Calculated properties

tungsten mononitride (P6₃mc); RPA@r2SCAN; energy relative to the Pnma phase: 218.8 meV atom⁻¹
CsCl-type GaIr (Pm3̄m); SCAN (remark: doubtful: it includes the strain energy of another functional's geometry); energy relative to the Pnma phase: -76.78 meV atom⁻¹
hafnium monosilicide (F4̄3m); RPA@r2SCAN; energy relative to the Pnma phase: 1338 meV atom⁻¹
FeLuSi (P4/nmm); r2SCAN (remark: doubtful: a missing or small moment may come from starting with too little spin, or none); energy relative to the Pnma phase: -59.63 meV atom⁻¹